Calculated properties

kagome FeSn; r²SCAN; ρ: 7.91 g/cc; energy relative to competing phases: 72 meV per atom; crystal binding energy relative to isolated atoms: 3.87 eV atom⁻¹; DOS at the Fermi level: 0.45 per eV per atom
pyrochlore Sc2Si2O7 (Fd-3m), interstitial F; r2SCAN, against HSE06's band edges; donor depth below E_c: 3.99 eV; E_A − E_V: 1.68 eV; ionisation energy of the defect's deepest level with respect to the closer band edge: 1.68 eV
HgLa3O2 (P-3m1); r²SCAN; incompressibility: 83 GPa
NbPd2Te3(10-1) surface (P21/m); r²SCAN (remark: on (10−1), next to Te); kinetic barrier to dissociation of surface-bound H2S with the r2SCAN meta-GGA: 1.77 eV; H2S dissociation barrier starting from the gas-phase molecule at the r2SCAN level: 1.68 eV; adsorption energy ΔE_ads of H2S dissociated into neighboring fragments, calculated with r2SCAN: 1.57 eV; r2SCAN transition-state energy for H2S dissociation: 1.678 eV
In4O9Sc2 (P-3c1); r2SCAN+U; calculated VBM–CBM gap: 3.1 eV
As2CuGe(001) surface (I-42d); r²SCAN; work function Φ: 5.0 eV
Cs2AsP2 (Fmmm); r2SCAN+rVV10; magnetic moment: 0.0 μ_B/atom
CrReV2(110) surface (Fm-3m); r²SCAN; γ_surf: 3.1 J/m^2
BiScTe3 (R3m); r2SCAN+D4; magnetic moment: 0.0 μ_B/atom
AgAsO6Te (P-31c); r²SCAN; shear modulus G: 33 GPa; modulus of elasticity: 88 GPa
La3OZn (Cmcm); r2SCAN+rVV10; heat of formation: -1.4 eV atom⁻¹
Ag16InAl8B7S32 (I-4); B3LYP; atomic volume: 20 A^3/atom
O8SnTi3 (Cmmm); HSE06; calculated direct gap E_g^dir: 3.38 eV
Be8Cd8Sn16BiP31 (P1); r2SCANh; magnetic moment: 0.0 μ_B/atom
As2Te2Se (R-3m); r2SCAN+D4; incompressibility: 33 GPa
BeP2 (C2/c); DD-RSH-CAM; calculated lowest direct band-to-band transition energy minus band gap in DD-RSH-CAM: 0.10 eV
HfO4Sn (P2/c); r²SCAN; surface energy weighted by Wulff facet area fractions: 1.48 J/m^2; fraction of the Wulff shape covered by the predominant {hkl} family: 29 %; degree of flatness of the equilibrium particle shape: 1.06; degree of elongation of the equilibrium particle shape: 1.09; sphericity of the Wulff shape: 0.935; E_f of a 5 nm nanoparticle: -2.662 eV atom⁻¹
Mn2FeCo (F-43m), (210) surface; r²SCAN; γ_surf: 2.1 J/m^2
AlBCu2S4(103) surface (I-4); r²SCAN; γ_surf: 0.7 J/m^2
LaNi4Si(201) surface (Cmmm), non-spin-polarized; LDA; γ_surf: 1.9 J/m^2
Li2Pb2S3 (R-3m); r2SCAN+rVV10; magnetic moment: 0.0 μ_B/atom
Ni2MnGa (Fm-3m); r2SCAN+rVV10; atomic volume: 12 A^3/atom
Cl3Cs2Li (Cmcm); r²SCAN; atomic volume: 32 A^3/atom
Pb2Zn(BO3)2 (C2/m); r²SCAN; heat of formation: -1.9 eV atom⁻¹